Simulation summary

inward diffusion of F at the Al-terminated θ-CuAl2(001) surface (1.4 F atoms/nm², from its most stable site up to 2.15 Å deep to that 2.15 to 5 Å deep) was studied in BEEF-vdW + harmonic transition-state theory on rescaled rev-vdW-DF2 geometries and vibrations (remark: not checked against measurements), where its log₁₀[k(200 °C)/s⁻¹] equals 7.8, its log₁₀[k(300 °C)/s⁻¹] equals 8.7 and its log₁₀[k(400 °C)/s⁻¹] equals 9.3.

outward diffusion of H at the Mo(100) surface (the most weakly bound atom of an adsorbed layer of 15.1 H atoms/nm² (12 per cell), with the others left on the surface, from its most stable site up to 2.15 Å deep to that on the surface, no tunneling) was studied in RPBE + harmonic transition-state theory on rescaled rev-vdW-DF2 geometries and vibrations (remark: not checked against measurements), where its log₁₀[k(200 °C)/s⁻¹] equals 11.6, its log₁₀[k(300 °C)/s⁻¹] equals 11.9 and its log₁₀[k(400 °C)/s⁻¹] equals 12.1.